Computed values

[transition-state theory on r²SCAN+rVV10 (no better than guessing on published processes)] bare Ru(0001) versus methylated amorphous SiO2 (a model of SiOCH), with 2.8 Si-CH3 and 1.4 OH per nm², initial uptake of bis(ethylcyclopentadienyl)ruthenium after the inhibitor C6H6 (100 Pa; a full layer wherever it stays), precursor at 10 Pa (remark: this method missed its lab check on sticking probabilities; first steps on ideal surfaces, not a film's selectivity; one patch of a glass that a learned potential made; the slab may have a lower form; this approach missed its lab check on selectivity; uptake on Ru(0001) is rough; uptake on SiOCH may be too high): log10 of the uptake rate ratio of Ru(0001) to SiOCH at 250 °C = 6.4